Simulation summary

Crystal, Case, Functional, Remark, ¹⁷O quadrupolar coupling constant C_Q [MHz]
amorphous InGaZnO4 (a-InGaZnO4), "O atom (bonded to 1 Ga and 2 Zn; 3.16 Å from the defect) at an O vacancy holding one H (charge -1; as H on metal; the missing O was bonded to 1 Ga and 2 Zn; nearest metals Ga at 1.8 Å, Zn at 2.1 Å, In at 2.5 Å, Zn at 3.0 Å and Zn at 3.4 Å)", HSE06 on r2SCAN geometries, "such values missed their lab check; a learned potential made the glass; metals trap two of the electrons, and in HSE06 such forms are almost never as stable as charge +1; includes a lasting rearrangement of the glass", 5.45